When Na3AsS4 [I-43m] is calculated with r²SCAN, the density is 2.59 g cm⁻³, the energy above the lowest-energy combination of other phases is -26 meV atom⁻¹ and the atomization energy per atom is 3.16 eV atom⁻¹.
We ran r²SCAN on RuTi3 [Immm] and found that its net spin moment is 0.00 μ_B/atom.
We ran r²SCAN on the (20-21) surface plane of Bi2Mg2Sr [P-3m1] and found that its surface energy is 0.52 J m⁻².
We ran r²SCAN on the (311) surface plane of TiNi4GeO8 [F-43m] (remark: may be polar) and found that its surface energy is 1.74 J m⁻².
We ran r²SCAN on the (001) surface plane of Au5Sc3 [P4/mmm] and found that its surface energy is 1.51 J m⁻².
We ran r2SCAN+rVV10 on the (11-20) surface of RbMgBr3 [P63/mmc] and found that its surface energy is 0.23 J m⁻².
When CaSiTeO6 [P312] is calculated with SCAN, the net spin moment is 0.00 μ_B/atom.
When Gd3InO6 [R-3] is calculated with r²SCAN, the site magnetic moment (max.) is 6.84 μ_B, the magnetization is 0.00 T and the energy of the lowest non-ferromagnetic order relative to the ferromagnetic state is -3 meV per magnetic atom.
We ran r²SCAN on the (011) surface plane of GaNi2As [P2_1/c] (without spin polarization) and found that its surface energy is 1.19 J m⁻².
When Sc3S2 [R-3m] is calculated with r²SCAN, the site magnetic moment (max.) is 0.24 μ_B, the magnetization is 0.10 T, the spin polarization ratio at the Fermi energy (absolute value) is 37 % and the energy of the lowest non-ferromagnetic order relative to the ferromagnetic state is 6 meV per magnetic atom.
When SrCaMgP2 [P3m1] is calculated with r²SCAN, the net spin moment is 0.00 μ_B/atom.
When the (101) surface plane of Co2GeP [P2_1/c] (without spin polarization) is calculated with r²SCAN, the vacuum work function is 4.99 eV.
We ran r2SCAN+rVV10 on the (110) surface plane of SnLiSe2 [Cm] (remark: perhaps lowered by a distortion) and found that its surface energy is 0.42 J m⁻².
We ran AFQMC on cohesion (with the RPA's size correction) on Ba2MgMoO6 [Fm-3m] and found that its auxiliary-field QMC cohesive energy E_coh is 5.716 eV atom⁻¹ and its proportion of the cohesion energy arising from correlation effects is 46 %.
We ran r²SCAN on Sc2Ba2O5 [Ima2] and found that its net spin moment is 0.00 μ_B/atom.
We ran r2SCAN+U on GeV2O6 [P4_2/mnm] and found that its net spin moment is 0.00 μ_B/atom.
When In3CuSb2Te2 [P-4m2] is calculated with r²SCAN, the density is 5.74 g cm⁻³, the energy above the lowest-energy combination of other phases is 11 meV atom⁻¹ and the atomization energy per atom is 2.89 eV atom⁻¹.
When ZrNiH3 [Cmcm] is calculated with r²SCAN, the density is 6.45 g cm⁻³, the energy above the lowest-energy combination of other phases is -99 meV atom⁻¹, the atomization energy per atom is 3.95 eV atom⁻¹ and the N(E_F) is 0.25 per eV per atom.
We ran r²SCAN on V2NbP [P4_2/n] and found that its formation enthalpy is -0.66 eV atom⁻¹.
We ran r²SCAN on Ti3SbN [Cmcm] and found that its net spin moment is 0.00 μ_B/atom.
When the (20-1) surface plane of Fe5ZrSi3 [P2_1/m] is calculated with r²SCAN, the vacuum work function is 4.02 eV.
We ran r²SCAN on the (105) surface plane of Mn2BaGe2 [I4/mmm] and found that its surface energy is 0.86 J m⁻².
When Zr2ScN3 [C2/m] is calculated with r²SCAN, the net spin moment is 0.00 μ_B/atom.
When the (001) surface of Ag4HgGe2S7 [Cc] is calculated with r²SCAN, the surface energy is 0.31 J m⁻².